[RPBE] substitutional Sn on Si sites at the (113) twin boundary in C54 TiSi2, 1.4 solute atoms per nm², with a the shortest axis and c the longest (remark: not checked against measurements): segregation energy from the same sort of site in bulk TiSi2 (negative if bound) (most stable site) = -1.02 eV